Simulation summary

compound, system, functional, remark, result
gas-phase reaction AlH2F → AlF + H2, -, CCSD(T)//ωB97M-V, the same calculation in ωB97M-V missed its lab check on main-group barriers, ΔH‡ at 298 K for one step 336.1 kJ mol⁻¹
formation of RhH(OH)Cl(CO)2 from RhCl(CO)2 and H2O by gas-phase oxidative addition, -, PBE0-D3(BJ)//ωB97X-D3(BJ), the same calculation in ωB97M-V missed its lab check on activation energies, activation enthalpy ΔH‡ at 298 K for the singlet pathway from isolated reactants 71.0 kJ mol⁻¹
gas-phase reaction AlH2Ph → AlH + C6H6, -, ωB97M-V//PBE0-D3(BJ), not checked against measurements, "enthalpy of activation, ΔH‡, at T = 298 K for one step 301.4 kJ mol⁻¹; G_TS − G_reactants at 298 K and 1 bar, single step 298 kJ mol⁻¹; G_TS − G_reactants at 500 K and 1 bar, single step 297 kJ mol⁻¹; G_TS − G_reactants at 700 K and 1 bar, single step 296 kJ mol⁻¹"
gas-phase reaction Mo(N(CH3)2)4 + cyclo[CH2SiH2CH2SiH2] → Mo(CH2SiH2CH2SiH2N(CH3)2)(N(CH3)2)3, second reactant: a molecular model of a carbosilane ring of two Si; surface modeled: a low-k organosilicate, ωB97M-V//ωB97X-D3(BJ), "not checked against measurements; another of the model's groups binds in the highest saddle, which may lie too low", activation enthalpy ΔH‡ at 298 K for the singlet pathway from isolated reactants 47.5 kJ mol⁻¹
gas-phase reaction TiCp2Me2 + NH3 → TiCp2Me(NH2) + CH4, -, PBE0-D3(BJ), not checked against measurements; the barrier from the reactants' complex may be much higher, "one-step activation enthalpy at 298 K relative to the separated reactants 123.8 kJ mol⁻¹; activation entropy at 298 K and 1 bar for a single step, relative to separated reactants -161 J/(mol K)"
gas-phase reaction W(OEt)6 → W(OH)(OEt)5 + C2H4, -, ωB97M-V//PBE0-D3(BJ), not checked against measurements, "enthalpy of activation, ΔH‡, at T = 298 K for one step 255.2 kJ mol⁻¹; G_TS − G_reactants at 298 K and 1 bar, single step 252 kJ mol⁻¹; G_TS − G_reactants at 500 K and 1 bar, single step 250 kJ mol⁻¹; G_TS − G_reactants at 700 K and 1 bar, single step 248 kJ mol⁻¹"
protonolysis channel of the gas-phase WCl5 + (CH3)2NNH2 reaction leading to W(CH3N(CH3)NH)Cl4 + HCl, -, ωB97M-V//ωB97X-D3(BJ), this method missed its lab check on activation energies; strong spin-orbit coupling is left out, activation enthalpy ΔH‡ at 298 K for the doublet pathway from isolated reactants -38.5 kJ mol⁻¹
gas-phase reaction Ba(NEtMe)2 → BaH(NEtMe) + MeN=CHMe, -, ωB97M(2)//PBE0-D3(BJ), not checked against measurements; the saddle lies below the separated products, "enthalpy of activation, ΔH‡, at T = 298 K for one step 91.2 kJ mol⁻¹"
gas-phase ligand exchange between SiHCl3 and AlCl3 to form SiCl4 and AlHCl2, -, PBE0-D3(BJ)//ωB97X-D3(BJ), not checked against measurements, activation enthalpy ΔH‡ at 298 K for the singlet pathway from isolated reactants 70.5 kJ mol⁻¹
gas-phase abstraction Ru(EtCp)(dmpd) + H → Ru(cyclo[C(CH2CH2)CHCHCHCH])(dmpd) + H2, "dmpd: 2,4-dimethylpentadienyl", r2SCAN-D4//ωB97X-D3(BJ), the same calculation in ωB97M-V missed its lab check on activation energies; the saddle lies below the separated products, activation enthalpy ΔH‡ at 298 K for the doublet pathway from isolated reactants 8.6 kJ mol⁻¹
TiF3 + SiCl3F abstraction channel of the gas-phase TiF4 + SiCl3 reaction, -, ωB97M-V//ωB97X-D3(BJ), this method missed its lab check on activation energies, activation enthalpy ΔH‡ at 298 K for the doublet pathway from isolated reactants 32.5 kJ mol⁻¹
gas-phase conversion of RhCl(CO)2 to Rh(HCOO)(CO)2 via protonolysis by HCOOH with release of HCl, -, CCSD(T)//ωB97X-D3(BJ), "the same calculation in ωB97M-V missed its lab check on activation energies; its basis overbinds saddles with such heavy atoms, so the barrier is probably too low", activation enthalpy ΔH‡ at 298 K for the singlet pathway from isolated reactants -37.4 kJ mol⁻¹
gas-phase reaction Al(OEt)3 → Al(OH)(OEt)2 + C2H4, -, r2SCAN-D4//PBE0-D3(BJ), not checked against measurements, "enthalpy of activation, ΔH‡, at T = 298 K for one step 247.6 kJ mol⁻¹"
gas-phase reaction GaMe2Cl + HF → GaMe2F + HCl, -, ωB97M-V//PBE0-D3(BJ), not checked against measurements; the saddle lies below the separated products; the reactants first form a complex; the barrier from the reactants' complex may be much higher, "one-step activation enthalpy at 298 K relative to the separated reactants -5.4 kJ mol⁻¹; G_TS − ΣG(separated reactants) at 298 K and 1 bar, one step 36 kJ mol⁻¹; G_TS − ΣG(separated reactants) at 500 K and 1 bar, one step 66 kJ mol⁻¹; G_TS − ΣG(separated reactants) at 700 K and 1 bar, one step 95 kJ mol⁻¹"
gas-phase reaction WF6 + cyclo[CH2SiH2CH2SiH2] → W(CH2SiH2CH2SiH2F)F5, second reactant: a molecular model of a carbosilane ring of two Si; surface modeled: a low-k organosilicate, PBE0-D3(BJ)//ωB97X-D3(BJ), not checked against measurements, activation enthalpy ΔH‡ at 298 K for the singlet pathway from isolated reactants 147.1 kJ mol⁻¹
gas-phase reaction GaH2(OiPr) → GaH3 + Me2CO, -, ωB97M(2)//PBE0-D3(BJ), not checked against measurements; the saddle lies below the separated products, "enthalpy of activation, ΔH‡, at T = 298 K for one step 114.3 kJ mol⁻¹"
gas-phase reaction Al(CH3CH(CH3)O)(C2H5)2 → Al(C2H5)2(CH3) + CH3CHO, -, PBE0-D3(BJ), the same calculation in ωB97M-V missed its lab check on main-group barriers; the saddle lies below the separated products, ΔH‡ at 298 K for one step 150.6 kJ mol⁻¹; single-step activation entropy at 298 K and 1 bar -13 J/(mol K)
gas-phase silyl group transfer between MoO2F2 and SiHCl3 producing MoO2(SiCl3)F and HF, -, PW6B95-D3(BJ)//ωB97X-D3(BJ), not checked against measurements, activation enthalpy ΔH‡ at 298 K for the singlet pathway from isolated reactants 178.4 kJ mol⁻¹
the gas-phase abstraction Rh(acac)(cod) + OH → Rh(cyclo[CH2CH2CHCHCH2CHCHCH])(acac) + H2O, "acac: acetylacetonate, cod: 1,5-cyclooctadiene", ωB97M-V//ωB97X-D3(BJ), this method missed its lab check on activation energies, activation enthalpy ΔH‡ at 298 K for the doublet pathway from isolated reactants -31.6 kJ mol⁻¹
gas-phase insertion WH2Cp2 + SiCl2 → WH(SiHCl2)Cp2, -, ωB97M-V//ωB97X-D3(BJ), this method missed its lab check on activation energies, activation enthalpy ΔH‡ at 298 K for the singlet pathway from isolated reactants 41.3 kJ mol⁻¹
the gas-phase reaction PEt3 → PHEt2 + C2H4, -, CCSD(T)//PBE0-D3(BJ), not checked against measurements, "enthalpy of activation, ΔH‡, at T = 298 K for one step 302.6 kJ mol⁻¹"
gas-phase reaction AlH(CH3)F → AlF + CH4, -, ωB97M-V//PBE0-D3(BJ), this method missed its lab check on main-group barriers; spin-contaminated, ΔH‡ at 298 K for one step 357.5 kJ mol⁻¹
the gas-phase reaction Ag(NEt2) → AgH + EtN=CHMe, -, CCSD(T)//PBE0-D3(BJ), not checked against measurements, "enthalpy of activation, ΔH‡, at T = 298 K for one step 154.2 kJ mol⁻¹"
gas-phase reaction B(NEt2)3 → B(NHEt)(NEt2)2 + C2H4, -, r2SCAN-D4//PBE0-D3(BJ), not checked against measurements, "enthalpy of activation, ΔH‡, at T = 298 K for one step 285.9 kJ mol⁻¹"